Simulation summary

Crystal & Symmetry & Method & Mean electron mass [electron masses] \\
\hline
Gd3WO6(BO3) & P63 & r2SCAN & 3.00 \\
Sr2ZnAs2 & Cmc21 & r²SCAN+rVV10 & 0.17 \\
Br2 Cl1 Rh1 & Fddd & r²SCAN+rVV10 & 3.00 \\
O4 Pd2 Po1 & I4$_1$/a & r2SCAN & 1.80 \\
As1 H1 S2 & Pna2$_1$ & r²SCAN+rVV10 & 1.40 \\
Br1 F6 Hg1 P1 & P1 & r²SCAN+rVV10 & 0.47 \\
C$_6$H$_2$N$_3$Cl$_3$ & P2$_1$ & r²SCAN+rVV10 & 5.90 \\
Cl6 K2 Na1 Y1 & P2$_1$/c & r²SCAN+rVV10 & 14.00 \\